Task: estimate the HISS result for V_O + Cl near the interface of a-SiO$_{2}$ on a-InGaZnO$_{4}$ (z = 1.2 Å into amorphous InGaZnO$_{4}$, with z = 0 at interface 2) (remark: one site in one model; includes a wider rearrangement of the stack; a lower structure may be missing; not checked against measurements).
Answer: defect passivation energy, Cl$_{2}$ molecule reference, mid-gap Fermi level of amorphous InGaZnO$_{4}$ (negative = energy released) -1.56 eV and ΔE$_{pass}$ for HCl → passivated defect + 1/2 H$_{2}$, E$_{F}$ at midgap of a-InGaZnO$_{4}$ (negative = exothermic) -0.54 eV